{"compound": "SrPd3Au2", "space_group": "#191", "method": "PET-OMat-S (machine-learned potential)", "incompressibility [GPa]": 99}
{"compound": "TiZnMg2", "space_group": "#123", "method": "PBEsol", "remark": "without LO-TO splitting", "highest Γ-point phonon frequency [cm^-1]": 334}